When Fe3C2 [Cmcm] is calculated with SevenNet-l3i5 (machine-learned potential), the lowest q = 0 optical phonon frequency ν_opt (minus sign if imaginary) is 104.7 cm⁻¹.
We ran PBEsol on a two-dimensional (2D) nanosheet of PbFI (uniaxial strain εyy = +1%, y in-plane and ⊥ shortest lattice vector) and found that its lowest q = 0 optical phonon frequency ν_opt (minus sign if imaginary) is 37.54 cm⁻¹.
We ran PBEsol on MgTiCdGa [Pmmm] and found that its lowest q = 0 optical phonon frequency ν_opt (minus sign if imaginary) is 118.6 cm⁻¹.
We ran PBEsol on CuPt-ordered Ga2PAs [R3m] (at a pressure of 2 GPa) and found that its lowest q = 0 optical phonon frequency ν_opt (minus sign if imaginary) is 64.86 cm⁻¹.
We ran MACE-MPA-0+D3(BJ) (machine-learned potential) on C21H12OSe2 [P2/c] (remark: doubtful: it relaxed to a cell whose proportions differ from the given one's by over 8%) and found that its lowest q = 0 optical phonon frequency ν_opt (minus sign if imaginary) is 38.61 cm⁻¹.
When TaTiAlMo5 [I4mm] is calculated with PET-OMat-S (machine-learned potential), the lowest q = 0 optical phonon frequency ν_opt (minus sign if imaginary) is 124.2 cm⁻¹.
We ran vdW-DF-cx on K2AlH5 [P4/mmm] and found that its lowest q = 0 optical phonon frequency ν_opt (minus sign if imaginary) is 102.8 cm⁻¹.
We ran PBEsol on Rb2ScSbS4 [P2/m] and found that its lowest q = 0 optical phonon frequency ν_opt (minus sign if imaginary) is 60.23 cm⁻¹, its direction-averaged optical dielectric constant is 7.379 and its zero-frequency electronic refractive index (directional average) is 2.716.
We ran EAM (force field) on Fe6Co2PdNi [P4mm] (remark: doubtful: it relaxed to a cell whose proportions differ from the given one's by over 8%) and found that its lowest q = 0 optical phonon frequency ν_opt (minus sign if imaginary) is 79.07 cm⁻¹.
We ran MACE-MPA-0 (machine-learned potential) on Gd2CoAl4Pb2 [I4/mmm] and found that its lowest q = 0 optical phonon frequency ν_opt (minus sign if imaginary) is 45.50 cm⁻¹.
When Rb4ZrTiAs4 [I222] is calculated with PET-OMat-S (machine-learned potential), the lowest q = 0 optical phonon frequency ν_opt (minus sign if imaginary) is 46.01 cm⁻¹.
When Ga4AlSb5 [Cm] is calculated with PBEsol (remark: doubtful: it relaxed to a cell whose proportions differ from the given one's by over 8%), the lowest q = 0 optical phonon frequency ν_opt (minus sign if imaginary) is 30.71 cm⁻¹.
We ran MACE-MPA-0 (machine-learned potential) on CoCu6Al7 [P2/m] and found that its lowest q = 0 optical phonon frequency ν_opt (minus sign if imaginary) is 46.70 cm⁻¹.
When Ga3InAlN5 [R3m] is calculated with PET-OMat-S (machine-learned potential), the lowest q = 0 optical phonon frequency ν_opt (minus sign if imaginary) is 84.68 cm⁻¹.
When Ag2CdSiSSe3 [Cm] is calculated with PBEsol, the lowest q = 0 optical phonon frequency ν_opt (minus sign if imaginary) is 29.25 cm⁻¹.
When CaCo3SiGe3O12 [R-3] is calculated with PBEsol, the lowest q = 0 optical phonon frequency ν_opt (minus sign if imaginary) is 121.7 cm⁻¹.